Simulation summary

formula	space group	system	method	remark	total magnetization of the cell [μ_B]	largest local magnetic moment (spin contribution) [μ_B]
cubic TiSrO3	-	phosphorus at the oxygen position (PO), sublattice concentration 1/24	PBE+U	-	1	0.484
BaLiP	P-62m	selenium at the phosphorus position (SeP) (next to 6 Ba and 3 Li), x_Se = 16.7%	BLYP+D3	doubtful	0.025	0.003
Ge2SiN4	Pm	carbon at the nitrogen position (CN) (site 3 of 8), sublattice concentration 1/16	PBEsol	-	1	0.409
AlGa5As6	P2	iron at the gallium position (FeGa) (site 2 of 3), sublattice concentration 1/10	PBE	doubtful: the moment doesn't fit the electron count, so bands are partly filled on this k-mesh	4.383	3.124
ordered Ga0.5Al0.5As	Cm	neutral vacancy on the aluminum sublattice (VAl) (site 1 of 3), cell size N_atoms = 36	r²SCAN	doubtful: the moment doesn't fit the electron count, so bands are partly filled on this k-mesh	1.101	0.215
ZnCd2SSe2	Cm	copper at the zinc position (CuZn) (next to 1 S and 3 Se), x_Cu = 16.7%	r²SCAN	doubtful: the moment doesn't fit the electron count, so bands are partly filled on this k-mesh	0.825	0.300
MoW2S4Se2	-	iron at the tungsten position (FeW) (next to 6 S) in a sheet, x_Fe = 25%	LAK	-	2	2.672
ordered Ge1.5Si1.5N4	R3	neutral vacancy on the silicon sublattice (VSi), cell size N_atoms = 28	LDA	-	4	0.679